First-principles data

At the r2SCAN level, MnV3O6F2 (Amm2, orthorhombic) shows a largest local magnetic moment (spin contribution) of 3.950 μ_B.
According to PBEsol, Cs2AgScCl6 (Fm-3m, cubic) has a volume per atom of 27.5 Å³/atom.